trigonal GeSSe [P3m1, No. 156] by optB88-vdW -> shear modulus (Hill average) 20.49 GPa, Young's modulus (Hill average) 52.13 GPa, elastic constant C11 122.6 GPa, elastic constant C12 37.85 GPa, elastic constant C13 16.70 GPa, elastic constant C33 32.70 GPa
trigonal ZnMgO2 [P3m1, No. 156] by PBEsol -> shear modulus (Hill average) 43.17 GPa, Young's modulus (Hill average) 116.8 GPa, energy relative to the Cm structure 1.27 meV/atom
tetragonal Ga3P2As [I-4m2, No. 119], constrained to the In3P2As lattice by PBEsol (remark: doubtful) -> shear modulus (Hill average) 32.48 GPa, Young's modulus (Hill average) 64.29 GPa, elastic constant C11 66.54 GPa, elastic constant C12 -5.47 GPa, elastic constant C13 1.81 GPa, elastic constant C33 59.61 GPa
orthorhombic NbRuO4 [Cmmm, No. 65] by SevenNet-0 (machine-learned potential) -> shear modulus (Hill average) 59.41 GPa, Young's modulus (Hill average) 163.5 GPa
rhombohedral HfZnO3 [R3c, No. 161] by MACE-MPA-0 (machine-learned potential) (remark: doubtful) -> shear modulus (Hill average) 86.80 GPa, Young's modulus (Hill average) 225.4 GPa, Poisson's ratio (Hill average) 0.299, longitudinal speed of sound in a polycrystal 6.134 km/s, transverse speed of sound in a polycrystal 3.287 km/s, elastic Debye temperature 476.5 K
trigonal Pb2SbBr [P3m1, No. 156], constrained to the Pb2SbI lattice by PET-MAD-S 1.6 (machine-learned potential) -> shear modulus (Hill average) 4.09 GPa, Young's modulus (Hill average) 10.58 GPa, elastic constant C11 26.73 GPa, elastic constant C12 9.84 GPa, elastic constant C13 4.70 GPa, elastic constant C33 6.21 GPa
Hf2GeSiSe2 [P-4m2] by PBEsol -> shear modulus (Hill average) 82.32 GPa, Young's modulus (Hill average) 202.0 GPa, elastic constant C11 222.7 GPa, elastic constant C12 76.24 GPa, elastic constant C13 84.67 GPa, elastic constant C33 177.6 GPa
monoclinic Hg3S2Se [Cm, No. 8] by Stillinger-Weber (force field) -> shear modulus (Hill average) 22.19 GPa, Young's modulus (Hill average) 59.51 GPa, Poisson's ratio (Hill average) 0.341, longitudinal speed of sound in a polycrystal 3.409 km/s, transverse speed of sound in a polycrystal 1.676 km/s, elastic Debye temperature 188.9 K
Nb5TiN6 [P-3m1] by SevenNet-l3i5 (machine-learned potential) -> shear modulus (Hill average) 70.47 GPa, Young's modulus (Hill average) 195.0 GPa, elastic constant C11 366.2 GPa, elastic constant C12 195.3 GPa, elastic constant C13 265.7 GPa, elastic constant C33 345.6 GPa
trigonal ZnMg5Te6 [P31m, No. 157] by PET-OMAD-S (machine-learned potential) -> shear modulus (Hill average) 12.38 GPa, Young's modulus (Hill average) 33.35 GPa, elastic constant C11 53.50 GPa, elastic constant C12 30.20 GPa, elastic constant C13 24.65 GPa, elastic constant C33 61.12 GPa
ZrGeO4 [I-4m2] by LDA -> shear modulus (Hill average) 56.09 GPa, Young's modulus (Hill average) 153.4 GPa, elastic constant C11 332.5 GPa, elastic constant C12 106.0 GPa, elastic constant C13 145.3 GPa
trigonal Ni2SSe [P3m1, No. 156] by SevenNet-0 (machine-learned potential) -> shear modulus (Hill average) 10.21 GPa, Young's modulus (Hill average) 29.36 GPa, elastic constant C11 86.45 GPa, elastic constant C12 73.05 GPa, elastic constant C13 66.02 GPa, elastic constant C33 139.3 GPa